Calculated properties

Q: What does ωB97X-D3(BJ) give for the encounter complex for gas-phase conversion of Ni(CH2CHCH2)2 and Ga(CH3)3 into Ni(CH2CHCH2)(CH3) and Ga(CH2CHCH2)(CH3)2 by ligand exchange (singlet spin state)?
A: The d(Ga–C) for the bond formed by the reaction is 3.30 Å and the Mayer bond order (MBO) of the Ga–C bond created during the reaction is 0.04.

Task: estimate the ωB97X-D3(BJ) result for the reactant complex of the gas-phase protolysis Ga(CH3)3 + (CH3)3CNH2 → Ga((CH3)3CNH)(CH3)2 + CH4 (singlet).
Answer: d(Ga–C) for the bond broken by the reaction 2.00 Å, MBO of the Ga–C bond that breaks in the reaction 1.00, d(H–N) for the bond broken by the reaction 1.02 Å, MBO of the H–N bond that breaks in the reaction 0.96, d(Ga–N) for the bond formed by the reaction 2.18 Å and Mayer bond order (MBO) of the Ga–N bond created during the reaction 0.37

Q: What does ωB97X-D3(BJ) give for the transition state for the gas-phase ligand-exchange reaction Ga(CH3)3 + SiF4 → Ga(CH3)2F + SiF3CH3 (on the singlet potential energy surface)?
A: The length of the Ga-C bond being cleaved is 2.39 Å, the Mayer bond order of the breaking Ga–C bond is 0.27, the length of the Si-F bond being cleaved is 1.79 Å, the Mayer bond order of the breaking Si–F bond is 0.65, the forming Ga–F bond length is 1.95 Å and the Mayer bond order of the forming Ga-F bond is 0.45.

Task: estimate the ωB97X-D3(BJ) result for the reactant-side complex (gas-phase protolysis, Ga(C2H5)F2 + HF → GaF3 + C2H6) (singlet spin state).
Answer: d(Ga–C) for the bond broken by the reaction 1.94 Å, MBO of the Ga–C bond that breaks in the reaction 1.05, d(H–F) for the bond broken by the reaction 0.97 Å, MBO of the H–F bond that breaks in the reaction 0.83, d(Ga–F) for the bond formed by the reaction 2.22 Å and Mayer bond order (MBO) of the Ga–F bond created during the reaction 0.26

Task: estimate the ωB97X-D3(BJ) result for the gas-phase ligand exchange Ga(C2H5)3 + In(CH3)3 → Ga(C2H5)2(CH3) + In(C2H5)(CH3)2.
Answer: r(Ga–C) for the bond formed in the first product 1.97 Å, Mayer bond order of the new Ga-C bond in the first product 1.05, Hirshfeld atomic charge of gallium in product 1 0.51 e, In–C internuclear separation for the new bond in the second-listed product 2.16 Å, MBO(In–C) for the new bond in the second product 0.97 and In Hirshfeld charge (product 2) 0.59 e